{"formula": "AuCu3-type ScIn3", "sg": "Pm-3m", "xc": "PBEsol", "electronic DOS in a window of about ±0.2 eV centered on the Fermi energy [states/eV per atom]": 0.491, "mean magnitude of the group velocity on the Fermi surface [10⁵ m/s]": 5.940}
{"formula": "ordered TaSi₀.₅Ge₀.₅", "sg": "Pmm2", "case": "+1% uniaxial strain along [010]", "xc": "PBE", "electronic DOS in a window of about ±0.2 eV centered on the Fermi energy [states/eV per atom]": 0.361, "mean magnitude of the group velocity on the Fermi surface [10⁵ m/s]": 6.884}
{"formula": "MnCr2CoGe2", "sg": "P3m1", "xc": "PBEsol", "remark": "not the ground state", "electronic DOS in a window of about ±0.2 eV centered on the Fermi energy [states/eV per atom]": 0.865, "spin polarisation of the electronic states near the Fermi level [%]": 15.48, "largest on-site spin moment [Bohr magnetons]": 2.133}
{"formula": "AgGaSeTe", "sg": "R3m", "xc": "PBE+D3(BJ)", "electronic DOS in a window of about ±0.2 eV centered on the Fermi energy [states/eV per atom]": 0.682, "mean magnitude of the group velocity on the Fermi surface [10⁵ m/s]": 4.629}